DFT results

GeSnO<sub>3</sub> in Pm-3m, on the lattice of GeTiO3 by DFT (PBEsol) => calculated smallest direct gap 2.364 eV
Ge<sub>4</sub>N<sub>4</sub>OS in Cm, -1% uniaxial strain along [010] by HSE06@PBE => calculated smallest direct gap 4.247 eV
Sn<sub>3</sub>GeO<sub>8</sub> in P2, +2% uniaxial strain along [010] by HSE06@PBE => calculated smallest direct gap 2.948 eV
CsKH2F4 in I422, +2.4% biaxial strain in the (001) plane by PW91 => calculated smallest direct gap 6.770 eV
Cd<sub>5</sub>S<sub>4</sub>Te in R3m, +1.5% uniaxial strain along [0001] by DFT (r2SCAN) (remark: doubtful: the gap is so narrow that the bands may be crossed or inverted) => calculated smallest direct gap 0.082 eV; vs measured: CdS0.8Te0.2 (alloy, wurtzite, P63mc): optical gap 2.0 eV (film, direct allowed transition, optical transmission)
LaLuSc<sub>2</sub>O<sub>6</sub> in P-3m1 by DFT (LDA) => calculated smallest direct gap 3.012 eV
HfTiS4 in P-3m1, +2% biaxial strain in the (0001) plane, other dimensions held by hybrid DFT (HSE06) => calculated smallest direct gap 1.201 eV
MoSSe in P-6m2 by HSE06@PBE => calculated smallest direct gap 1.907 eV